crystal, space group, system, method, result
PbSnS2(010) slab, "C2/m, #12", slab thickness = 16.4 Å, r²SCAN, average distance from each atom to its closest neighbor 2.672 angstrom; separation of the film's two opposite outermost atomic planes 15.53 angstrom; min. internuclear distance 2.617 angstrom
Co3Ni3GeSi5, Pmm2, -, GGA-PBEsol, net magnetic moment μ 0.1 μB per atom
Sn2MgO3, "Pmn21, #31", -, AK13, optical absorption threshold at 10 per micron 2.568 eV; reflectivity R(λ = 589 nm) 16.95 %; 589 nm refractive index 2.400; Im(ñ) at 589 nm 0.000; 193 nm refractive index 1.721; Im(ñ) at 193 nm 0.868
NaAu3ZrTe4, "P-43m, #215", -, TPSS, calculated widest band gap in the vicinity of the Fermi level 0.709 eV; calculated energy separation between the highest filled and lowest empty states 0.709 eV
CsRbTe3, "Cc, #9", "neutral Rb self-interstitial, supercell size: 30 atoms, reference: pure elements", GGA-PBEsol, energy of formation 0.0 eV
Hf2ZrAlN, Cmc21, -, GGA-PBEsol, longitudinal wave velocity of the polycrystalline aggregate 5.433 km/s; aggregate shear-wave velocity V_S 3.199 km/s; Debye temperature Θ_D from the average sound velocity 413.7 K
NiPtBi2O8, "P2/m, #10", "neutral antisite Ni on the Bi sublattice, supercell size: 24 atoms, reference: pure elements", r²SCAN+rVV10, energy of formation 2.3 eV
Ti2Mo2C3, R-3m, "N substituting for C (next to 6 Ti), 1 in 12", HSE12s, electronic DOS in a window of about ±0.4 eV centered on the Fermi energy 0.212 states/eV per atom